According to HISS, interstitial O near the interface of Al2O3 on Al0.25Ga0.75N(0001) (5.9 Å into the Al0.25Ga0.75N from interface 1, the Ga face, (0001), of Al0.25Ga0.75N against Al2O3, bonded to 1 Al + 3 Ga at charge +2, bonded to 1 Al + 2 Ga at charge -2) (remark: one site in one model; a metastable level in HSE06; its depth differs with its charge; the same calculation in HSE06 missed its lab check) has a transition level above valence band of Al0.25Ga0.75N (-1/-2) of 3.02 eV.